The etch step H2O2(g) → H2O (near the surface, with no covalent bond to it) + O (on the site's neighbour Si and a further Ge), with the surface's Si-Ge parted (the first reaction of H2O2 near the Si-Si back bond of (*Ge)(*GeH)(*Si)SiH) on H-covered Si0.5Ge0.5(100) surface (2×1, 1 H on each dimer atom) (near the site: one Si that starts bonded to Si at 2.36, Si at 2.36, Si at 2.39 and Ge at 2.41 Å, 1.22 nm² cell) was studied in r2SCAN+rVV10 (remark: one random arrangement of the alloy), where its difference in outward supercell dipole between the transition state and the starting surface (TS minus surface) equals 0.08 e Å, its Hirshfeld charge at the saddle point on the Si atom taking part in the reaction equals 0.05 e and its change in outward dipole moment per cell from the initial surface to the adsorbed products equals -0.01 e Å.